Computed values

ScMn6Sn6 (P6/mmm), Ge substituting for Sn (site 3 of 3), 1 in 18 by PBEsol → lattice constant a 5.308 Å, lattice constant c 8.783 Å, mean distance from the doped site to its 14 nearest neighbours 3.035 Å, change in volume per atom -0.840 %
tetragonal Ag$_{2}$AlBO$_{4}$ (100) surface (I$\bar{4}$), 12.0 Å thick layer by r²SCAN → surface energy 1.55 J/m²
TaW2Mo2 (R-3m), (0001) surface, 4.6 Å film by r2SCAN+SOC → density of states within about 0.2 eV of the Fermi level 1.083 states/eV per atom
monoclinic CFe$_{2}$Ge$_{2}$ScY (010) surface (Cm), 5.8 Å thick layer by HSE03 (remark: doubtful) → work function 4.06 eV
rhombohedral C$_{2}$HfTa (R$\bar{3}$m), point defect Zr$_{Ta}$, 1-in-7 replacement by LDA (remark: doubtful: it includes the strain energy of another functional's geometry) → substitution energy -0.36 eV
monoclinic NiSi$_{2}$Zr$_{2}$ (010) surface (C2/m), 7.7 Å thick layer by EV93 → work function 3.66 eV
trigonal Ba$_{2}$Ga$_{3}$Mg$_{6}$ (P31m), point defect Pb$_{Ga}$, 1-in-9 replacement by r²SCAN → substitution energy -0.59 eV
rhombohedral Al$_{4}$Co$_{2}$Ir (0001) surface (R$\bar{3}$m), 12.9 Å thick layer by r2SCAN+rVV10 → surface energy 2.12 J/m²
orthorhombic ordered W$_{0.5}$Mo$_{0.5}$Ge$_{0.5}$Si$_{1.5}$ (010) surface (Cmcm), 7.9 Å thick layer by r²SCAN → mean distance to the nearest neighbour 2.537 Å, distance between the film's outermost nuclei 7.010 Å, shortest distance between two atoms 2.438 Å
trigonal Ag$_{2}$Cu$_{7}$ (11$\bar{2}$0) surface (P$\bar{3}$1m), 9.1 Å thick layer by r²SCAN → density of states within about 0.2 eV of the Fermi level 0.306 states/eV per atom
monoclinic Hf$_{2}$Se$_{8}$VZr (P2/m) by r2SCAN+D3(BJ) → lattice constant a 6.394 Å, lattice constant b 3.689 Å, lattice constant c 12.22 Å
tetragonal ordered AlP$_{0.2}$Sb$_{0.8}$ (I$\bar{4}$) by SevenNet-0 (machine-learned potential) → formation energy -0.24 eV per atom
orthorhombic MgO$_{3}$V (010) surface (Cmcm), 20.3 Å thick layer by HSE06 → ionization potential 6.66 eV
orthorhombic Mg$_{3}$N$_{3}$W (001) surface (Cmcm), 11.1 Å thick layer by PBEsol → density of states within about 0.2 eV of the Fermi level 0.201 states/eV per atom
tetragonal HfS (hafnium monosulfide) (I4$_{1}$md), (110) slab, 8.3 Å thick layer by HSE06 → electron affinity 2.64 eV
orthorhombic CuO$_{2}$Sr (Cmcm), point defect F$_{O}$ (3-fold site), 1-in-16 replacement by PBEsol → substitution energy -0.56 eV
rhombohedral Au$_{6}$Ba$_{2}$MgSi (R$\bar{3}$m) by SevenNet-0 (machine-learned potential) → shear modulus (Hill average) 15.93 GPa, Young's modulus (Hill average) 44.14 GPa, elastic constant C11 92.18 GPa, elastic constant C12 54.05 GPa, elastic constant C13 51.89 GPa, elastic constant C33 80.04 GPa
hexagonal N$_{2}$PSbTi$_{4}$ (P$\bar{6}$m2), point defect O$_{P}$, 1-in-4 replacement by r2SCAN+rVV10 → density of states within about 0.4 eV of the Fermi level 0.534 states/eV per atom
1T-niobium disulfide, point defect Se$_{S}$, 1-in-18 replacement by LDA (remark: doubtful: it includes the strain energy of another functional's geometry) → substitution energy 0.54 eV
rhombohedral Mo$_{4}$Nb$_{3}$ (R3m) by r2SCAN+SOC → density of states within about 0.4 eV of the Fermi level 0.547 states/eV per atom
orthorhombic Ir$_{3}$LaMg$_{3}$Y$_{2}$ (010) surface (Amm2), 12.5 Å thick layer by vdW-DF-C09 → density of states within about 0.2 eV of the Fermi level 0.468 states/eV per atom
orthorhombic Co$_{2}$NiPd (Pmm2) by PBEsol → net magnetic moment 1.11 μB per atom
monoclinic AsS$_{2}$ (P2$_{1}$), point defect Fe$_{S}$ (site 4 of 8), 1-in-16 replacement by rVV10 → calculated widest gap near the Fermi level 0.470 eV, calculated gap between filled and empty levels 0.470 eV
trigonal Ag$_{5}$Al$_{6}$AuSc$_{6}$ (P3) by HISS → calculated band gap 0.00 eV